Calculated properties

N dangling bond (backed by two Si) with O in place of the N near the interface of nitrided SiO2 on Si(110), 0.2 Å on the silicon side of interface no. 2 by r²SCAN (remark: one site in one model; the defect moves or rebonds away from this site; not checked against measurements) => passivation reaction energy (negative if exothermic) exchanging atoms with O2 molecules and N2 molecules (Fermi level at mid-gap of Si) -3.53 eV